a collision-limit estimate on PBE0-D3(BJ) run on the gas-phase reaction LaCp2Cl → LaCp2 + Cl (remark: not checked against measurements) finished: upper-limit estimate of log10(k∞ / s⁻¹) at T = 200 °C = -41.7, upper-limit estimate of log10(k∞ / s⁻¹) at T = 300 °C = -31.7, upper-limit estimate of log10(k∞ / s⁻¹) at T = 400 °C = -24.7
r2SCAN+rVV10//rev-vdW-DF2 run on reaction ring-C6* → chain-C6* on Ru/Si-terminated CsCl-type RuSi(110), chain-C6: a chain of bare carbon atoms, ring-C6: a ring of bare carbon atoms (remark: the same calculation in rev-vdW-DF2 missed its lab check; the surface itself rearranges) finished: activation energy from the adsorbed reactant = 1.51 eV
LDA on rescaled PBEsol geometries run on Rh(243) surface (Fm-3m, No. 225), unreconstructed, vicinal to (111) (remark: not checked against measurements) finished: work function Φ = 5.2 eV [experiment: Rh (fcc, Fm-3m): work function 4.9 eV]
ωB97M-V/C-PCM//B3LYP-D4 run on aqueous oxidation of the Si-C bond of Si(OH)3-CH2SiH3 (a cluster model of SiC or SiCO) by peracetic acid, 3 further explicit waters, etchant at 1 mol/L, an alternative to the lowest path found, multistep oxidation (remark: this method missed its lab check; probably too high, as this functional overestimates saddles with a long O-O bond) finished: Gibbs free energy barrier at 25 °C (largest rise from the reactants or any preceding minimum) = 171.1 kJ/mol
LAK on r2SCAN geometries run on amorphous InGaZnO4, Zn atom (bonded to 4 O; to 5 O without the defect; 3.55 Å from the defect) at an O vacancy (charge +2; the missing O was bonded to 1 In, 1 Ga and 1 Zn; nearest metals In at 1.7 Å, Zn at 2.1 Å, Zn at 3.0 Å, Ga at 3.1 Å and Ga at 3.4 Å) (remark: such values missed their lab check; a learned potential made the glass; includes a lasting rearrangement of the glass) finished: ⁶⁷Zn quadrupolar coupling constant C_Q = -24.7 MHz
DD-PBE0 on HSE06 geometries run on low quartz (SiO₂), Pt-on-Si substitution, charge +1, spin 1/2, about C2 symmetry, nucleus: O with 1 Si at 1.68 Å and 1 Pt at 1.83 Å, 1.83 Å from the atom with the most spin, mean of 2 alike (remark: the ground state is unsure) finished: isotropic part of the ¹⁷O hyperfine tensor = 2.28 MHz, electron–nuclear dipolar coupling constant T for ¹⁷O (A∥ = A_iso + 2T) = -25.9 MHz, ¹⁷O quadrupolar coupling constant CQ = -7.71 MHz, integrated spin magnetization in the atom's Voronoi volume = 0.054 electrons
HSE06 on r2SCAN geometries run on amorphous-phase Ga₂O₃, H atom (neighbours Ga at 1.71 Å (which has 4 O), Ga at 1.82 Å (4 O); nearest O at 2.64 and 2.65 Å) at an O vacancy holding two H (charge +2; as one H on metal and a hydroxyl; the missing O was bonded to 3 Ga; nearest metals Ga at 1.8 Å, Ga at 1.9 Å, Ga at 2.4 Å, Ga at 3.1 Å and Ga at 3.5 Å) (remark: such values missed their lab check, which had only other elements; a learned potential made the glass) finished: ²H quadrupole coupling constant C_Q = 0.063 MHz, electric field gradient asymmetry parameter = 0.38
PBEsol ΔSCF on r2SCAN+rVV10 geometries run on gaseous triisopropylgallium (Ga(iPr)3), C atom (bonded to 3 H and C; one of 6 alike), isolated molecule (remark: its lab check passed, but lacked some of these elements) finished: carbon 1s ionisation energy referred to the vacuum level and calibrated against one measured line = 290.18 eV, C 1s BE shift from C with 4 bonded H neighbors in CH₄ vapor = -0.66 eV